Computed values

Calculations on fluorine substituting for oxygen in amorphous InGaZnO₄ generated with a cooling rate of 3 K/ps (at an O site originally bonded to Ga at 1.85 Å, Zn at 2.03 Å, Zn at 2.07 Å, Zn at 2.09 Å) with DD-PBE0 (remark: a learned potential made the glass; not checked against measurements; one site in one model) yield an energy of the oxygen vacancy filling reaction with half a molecule of F₂ (defect charge 0 unfilled and +1 filled, Fermi level at the conduction band minimum, negative if favoured) of -4.40 eV and an energy of the oxygen vacancy filling reaction with half a molecule of F₂ (defect charge +2 unfilled and +1 filled, Fermi level at the conduction band minimum, negative if favoured) of -4.79 eV.